Calculated properties

Experiment gives GaF3 (rhombohedral, R-3c) a density of 4.47 g/cm³. At the r2SCAN level, rhombohedral gallium trifluoride (GaF3) [R-3m, No. 166] shows a ρ_calc of 3.919 g/cm³. At the r2SCAN level, cubic RuCd6 [Fm-3m, No. 225] shows a ρ_calc of 8.930 g/cm³, a mean distance to the closest neighbouring atom of 2.943 Å, a unit-cell edge length a of 8.324 Å and a mean interatomic distance between cadmium and its 10 nearest neighbouring atoms of 2.943 Å. At the r2SCAN level, monoclinic Si3CO8 [C2, No. 5] shows a ρ_calc of 2.211 g/cm³, a mean distance to the closest neighbouring atom of 1.519 Å, a unit-cell edge length a of 7.026 Å, a unit-cell edge length b of 11.16 Å, a unit cell dimension c of 4.646 Å and an angle between the a and c axes of the conventional cell of 112.4 °. According to r2SCAN, tetragonal Pd8CuAuIn6 [I4/mmm, No. 139] has a ρ_calc of 11.10 g/cm³, a mean distance to the closest neighbouring atom of 2.784 Å, a unit-cell edge length a of 4.631 Å, a unit cell dimension c of 25.13 Å, a mean interatomic distance between copper and its 14 nearest neighbouring atoms of 2.936 Å and a mean interatomic distance between gold and its 14 nearest neighbouring atoms of 2.941 Å. At the PBEsol level, Cu4TeSeS2 [P1] shows a ρ_calc of 5.883 g/cm³, a mean distance to the closest neighbouring atom of 2.281 Å, a unit-cell edge length a of 5.261 Å, a unit-cell edge length b of 7.667 Å, a unit cell dimension c of 8.650 Å and a mean interatomic distance between tellurium and its 4 nearest neighbouring atoms of 2.555 Å. At the HSE06 level, orthorhombic KAgHfS3 [Cmcm, No. 63] shows a ρ_calc of 5.060 g/cm³, a mean distance to the closest neighbouring atom of 2.599 Å, a unit-cell edge length a of 3.796 Å, a unit-cell edge length b of 14.47 Å, a unit cell dimension c of 10.07 Å and a mean interatomic distance between silver and its 4 nearest neighbouring atoms of 2.478 Å. At the r2SCAN level, orthorhombic TiV3S8 [Immm, No. 71] shows a ρ_calc of 3.526 g/cm³, a mean distance to the closest neighbouring atom of 2.291 Å, a unit-cell edge length a of 6.527 Å, a unit-cell edge length b of 8.114 Å, a unit cell dimension c of 8.130 Å and a mean interatomic distance between titanium and its 6 nearest neighbouring atoms of 2.399 Å. At the r2SCAN level, monoclinic Ag2Se2S [C2/m, No. 12] shows a ρ_calc of 5.729 g/cm³, a mean distance to the closest neighbouring atom of 2.400 Å, a unit-cell edge length a of 16.15 Å, a unit-cell edge length b of 4.158 Å, a unit cell dimension c of 7.019 Å and an angle between the a and c axes of the conventional cell of 93.33 °.